Computed values

PBE0-D3(BJ)//ωB97X-D3(BJ) run on dissociative ionization of gaseous TiCl4(NH3) into TiCl3(NH3) + Cl⁺ + 2 e⁻ by electron impact (remark: not checked against measurements) finished: 0 K thermochemical threshold energy = 16.17 eV
HSE06 on r²SCAN+rVV10 geometries run on Pca2_1 HfO2 (011) slab in vacuum (8 cation layers), polar axis ∥ c, 3 O removed and 3 NH put in instead at each surface of a 37 Å² cell (remark: not checked against measurements) finished: bulk energy of the parent phase with respect to monoclinic P21/c bulk = 72.4 meV per cation
r²SCAN+rVV10 run on orthorhombic (Pca2_1) Hf0.5Zr0.5O2(001) ferroelectric capacitor with W(110) electrodes at zero bias, t = 8 cation layers, ordered alloy, εxx = εyy = +2%, bcc W strained to film, monodomain, abrupt interfaces, P = 0 for cubic fluorite (remark: not checked against measurements) finished: lower principal misfit strain in the electrode fitted to the film (+ tensile, − compressive) = 2.3 %, max. principal electrode strain for lattice matching to the film (tensile > 0) = 4.2 %
PBEsol on HSE06 geometries run on zircon-type HfSiO4, Si vacancy, charge -3, spin 1/2, about Cs symmetry, nucleus: Si with 4 O at 1.62 to 1.63 Å, 3.73 Å from the atom with the most spin (remark: this charge is never the stable one; the isotropic part lacks core polarization) finished: ²⁹Si Fermi contact term = -28.9 MHz, ²⁹Si anisotropic HFCC A_aniso (A∥ = A_iso + 2A_aniso) = -3.17 MHz
GGA-PBEsol run on cation-anion co-doped m-ZrO2 (P21/c), Nb on 12.5% of cation sites, N on 6.25% of anion sites, zero external stress, random alloy modelled by one Zr28Nb4O60N4 SQS (remark: not checked against measurements) finished: shortest axis of the pseudocubic unit cell = 5.108 Å, second-longest pseudocubic lattice parameter = 5.183 Å, largest of the three pseudocubic cell lengths = 5.291 Å
r²SCAN run on titanium on the Al sublattice at the Σ5 (210)[001] symmetric tilt grain boundary in L1₂-ordered Al3Sc, solute concentration per unit boundary area: 0.89 nm⁻² finished: min. Ti-Al interatomic distance, d_min = 2.74 Å, min. Ti-Sc interatomic distance, d_min = 2.94 Å, expansion normal to the boundary relative to the clean boundary = 0.00 Å
DD-RSH-CAM run on hexagonal BN, Ca incorporated on the B sublattice (remark: this method missed its lab check on levels) finished: zero-phonon energy for electron capture at a centre of charge 0 = 3.73 eV, Franck–Condon shift for electron capture at charge 0 = 0.80 eV, ⟨ħω⟩ (e⁻ capture, initial q = 0) = 128 meV, classical energy barrier to non-radiative electron capture by the defect in charge state 0 = 2.69 eV, emission peak energy for radiative electron capture in charge state 0 = 2.93 eV, PL band width W(300 K) for electron capture by the 0 state = 0.76 eV
optB88-vdW//rev-vdW-DF2 run on SiF(CH3)3 adsorbed on Ru(0001) (remark: the same calculation in rev-vdW-DF2 missed its lab check) finished: binding energy to the surface (negative if bound) = -0.58 eV, formation energy (gas-phase reference states: CH4, SiH4, HF, H2) = -1.35 eV
PBEsol on HSE06 geometries run on HfZrO4 [Pc], Mg on Hf's site, polar orthorhombic phase, Hf and Zr in alternate (001) planes, charge -1, spin 1/2, about C1 symmetry, nucleus: O with 1 Hf at 1.99 Å, 1 Zr at 2.08 Å and 1 Mg at 2.16 Å, 2.67 Å from the atom with the most spin finished: isotropic hyperfine interaction with the oxygen-17 nucleus = -5.80 MHz, axial component of the ¹⁷O hyperfine tensor, (A∥ − A_iso)/2 = -14.2 MHz, electric quadrupole interaction constant eQV_zz/h of O-17 = -0.25 MHz, local spin population from Voronoi analysis = 0.091 electrons
scalar-relativistic r²SCAN run on an isolated pair of neutral Ti and Ge atoms, lowest electronic state found, positive if the Ge end is positive finished: μ at 0.6 Å separation = -2.14 D, μ at 0.7 Å separation = -4.45 D, μ at 0.8 Å separation = -4.64 D, μ at 0.9 Å separation = -5.55 D, μ at 1 Å separation = -5.17 D, μ at 1.1 Å separation = -4.85 D
LDA run on zirconium-alloyed rutile TiO2 containing 1 Zr in place of Ti per 8 formula units, (101) epilayer on IrO2 with no misfit relaxation, P-1 structure, axes of the rutile prototype, monodomain, 0 K, strain held constant (remark: the same calculation in r2SCAN+rVV10 missed its lab check; a very soft mode makes the permittivity uncertain normal to the film; for one orientation of the dopants; its symmetry isn't settled; undoped rutile TiO2 comes out much too soft) finished: smallest eigenvalue of the static dielectric tensor = 139, lower bound on the middle principal static permittivity = 170, lower bound on the highest principal static permittivity = 340
B2GP-PLYP-D3(BJ)//ωB97X-D3(BJ) run on the gas-phase dissociative ionization e⁻ + BMe3(NCMe) → BMe2(NCMe)⁺ + CH3 + 2 e⁻, NCMe: acetonitrile (remark: not checked against measurements) finished: 0 K thermochemical threshold energy = 8.28 eV
HSE run on •Ga≡N3 defect near the interface of SiO2 on polar-face GaN, 0.7 Å into the GaN from interface 1, the Ga face, (0001), of GaN against SiO2, total charge 0, reaction: Ga-H + HF → Ga-F + H2 (remark: one path at one site in one model; the H2 is bound to the site; an end point may not be fully relaxed; the path dips below its end; not checked against measurements) finished: ΔE = E_final − E_initial = -0.57 eV
r²SCAN+rVV10 run on organosilicate glass (SiCOH) with one methyl group to three Si (modelled as Si30C10O55H30), reaction Si-CH3 + HF → Si-F + CH4 of one molecule with one Si-CH3 bond, lowest found in a search over such bonds (remark: this method missed its lab check on reaction energies; the glass is a bond-switching model) finished: ΔEr (free gas + empty glass → reacted glass + free gaseous byproduct, < 0 if favorable) = -1.66 eV
B2GP-PLYP-D3(BJ)//ωB97X-D3(BJ) run on gaseous Mo(EtCp)2, name: bis(ethylcyclopentadienyl)molybdenum finished: ionization energy without geometry relaxation = 5.82 eV
rev-vdW-DF2//r²SCAN+rVV10 run on OH-covered anatase TiO2(001) with 4.7 nm⁻² on-top OH, after one-for-one F-for-OH exchange of 0.8 OH nm⁻², reaction OH(surface) + 1/2 F2(g) → F(surface) + 1/2 O2(g) + 1/2 H2(g), periodic surface cell, 1.28 nm² in area (remark: not checked against measurements) finished: avg. reaction energy, zero to current coverage = -0.72 eV
LDA run on perovskite-structured SrTiO3, (110) film clamped to the lattice of SrVO3, space group Imma, pseudocubic axes a ≤ b (remark: not checked against measurements; functionals disagree on whether it's polar; omits the quantum motion that keeps real SrTiO3 non-polar) finished: P_ion (formal charges) = 0.0 μC/cm²
r²SCAN + T-matrix and Boltzmann transport run on 3C-SiC [F-43m, #216], Gd incorporated on the Si sublattice, -1 charge state, 1 × 10²⁰ defects per cm³, excluding phonon scattering by free carriers (remark: this method missed its lab check on dopants that give free carriers; the defect's scattering is probably a little low) finished: average defect scattering rate of 2 THz phonons from the force-constant difference alone = 0.42 ns⁻¹, average defect scattering rate of 3 THz phonons from the force-constant difference alone = 2.6 ns⁻¹, average defect scattering rate of 4 THz phonons from the force-constant difference alone = 13 ns⁻¹, average defect scattering rate of 6 THz phonons from the force-constant difference alone = 250 ns⁻¹, average defect scattering rate of 8 THz phonons from the force-constant difference alone = 160 ns⁻¹, average defect scattering rate of 12 THz phonons from the force-constant difference alone = 43 ns⁻¹
HSE06 (partly with r²SCAN force constants) + T-matrix and Boltzmann transport run on B3 AlP, H incorporated on the P sublattice, charge state 0, optimized geometry with off-center H, similar to an interstitial-vacancy complex (remark: the same calculation in r2SCAN missed its lab check) finished: kL (300 K, defect conc. 1e17 cm⁻³) = 105 W/mK, phonon heat conductivity for 1 × 10¹⁸ defects per cubic centimetre at 300 K = 102 W/mK, phonon thermal conductivity at 300 K and a defect density of 1 × 10¹⁹ cm⁻³ = 84.0 W/mK, lattice thermal conductivity (LTC) with 1 × 10^20 defects/cm^3 at T = 300 K = 40.4 W/mK, 300 K lattice thermal conductivity at a defect density of 1E21 cm-3 = 13.4 W/mK
optB88-vdW//rev-vdW-DF2 run on the reaction CH3CCH3* → CH3CCH2* + H* on Ni/Si-terminated NiSi(111) (remark: the same calculation in rev-vdW-DF2 missed its lab check) finished: ETS − EIS, with the adsorbed reactant as initial state = 0.91 eV
r²SCAN+rVV10 run on Pca2_1 ZrO2(001) ferroelectric capacitor with Si-terminated NiSi2(001) electrodes under short-circuit boundary conditions, 8 cation planes thick, fluorite-type NiSi2 strained to fit the film, abrupt single-domain model, polarization counted from cubic fluorite, planes counted from the interface that the polarization points away from (remark: not checked against measurements; the electrode is strained by up to 5.8%; an electrode reconstructed) finished: average cation charge from Bader analysis in cation layer 1 = 2.58 e, average cation charge from Bader analysis in cation layer 2 = 2.68 e, average cation charge from Bader analysis in cation layer 3 = 2.68 e, average cation charge from Bader analysis in cation layer 4 = 2.68 e, average cation charge from Bader analysis in cation layer 5 = 2.68 e, average cation charge from Bader analysis in cation layer 6 = 2.68 e
rev-vdW-DF2 run on N(CH3)3 adsorbate on Ni(111) (remark: this method missed its lab check on binding energies) finished: harmonic Gibbs free energy of adsorption at 10 Pa and 200 °C = 0.18 eV, harmonic Gibbs free energy of adsorption at 10 Pa and 300 °C = 0.44 eV, harmonic Gibbs free energy of adsorption at 10 Pa and 400 °C = 0.69 eV
r²SCAN run on interstitial H in amorphous In-Zn oxide (In:Zn = 2:1), charge -1, with H bonded to In at 1.75 Å, In at 1.92 Å, and 2.40 Å from the nearest O (remark: a learned potential made the glass; this method's wavenumbers just missed their lab check) finished: frequency of the highest harmonic H mode = 1822 1/cm, Bader charge of H = -0.40 e
r²SCAN + Boltzmann transport with electron-phonon scattering run on ZrCu2P2 [P-3m1, #164] (remark: this method missed its lab check) finished: electrical resistivity due to phonon scattering at 295 K, current along a = 27.5 micro-ohm cm, electrical resistivity due to phonon scattering at 295 K, current along c = 16.3 micro-ohm cm, 295 K lattice-scattering resistivity ρph (harmonic mean over the three principal axes) = 22.3 micro-ohm cm, carrier mean free path of the electrons at 295 K, as the ρλ product over the electron-phonon resistivity = 18.9 nm